1. monoclinic ordered Hf0.5Ti0.5SeTe [Pm], +1.5% biaxial strain in (100), no Poisson relaxation: vdW-DF-C09 density of states within about 0.2 eV of the Fermi level 0.315 states/eV per atom, energy relative to the unstrained cell 4.030 meV/atom, mean in-plane stress, positive in tension 1.813 GPa
2. orthorhombic HfW2N2 [Immm]: r²SCAN energy of formation -0.6 eV/atom
3. cubic LuCu2 [Fd-3m]: WC volume 16 Å³/atom
4. orthorhombic SnPbSi2O8 [Cmm2]: GGA-PBEsol (remark: doubtful) mean electronic relative permittivity 4.933, long-wavelength refractive index (mean over directions) 2.221
5. rhombohedral SnS2 [R-3m], constrained to the ZrS2 lattice: r2SCANh theoretical smallest direct gap 2.136 eV; vs lab value: unstrained SnS2 (CdI2 type (C6), P-3m1): smallest direct gap 2.88 eV (direct transition, optical absorption)
6. Li4CuNI2 [Immm]: PET-MAD-S 1.6 (machine-learned potential) bulk modulus 32 GPa
7. rhombohedral ordered Cd0.2Zn0.8S0.6Te0.4 [R3m], +1.5% biaxial strain in (11-20), no Poisson relaxation: HISS theoretical smallest direct gap 1.532 eV, energy relative to the unstrained cell 4.907 meV/atom, mean in-plane stress, positive in tension 2.103 GPa
8. rhombohedral ordered Ga0.5Al0.5P0.5Sb0.5 [R3m]: PET-MAD-S 1.6 (machine-learned potential) shear modulus (Hill average) 35.74 GPa, Young's modulus (Hill average) 90.32 GPa, elastic constant C11 115.0 GPa, elastic constant C12 39.10 GPa, elastic constant C13 32.69 GPa, elastic constant C33 134.5 GPa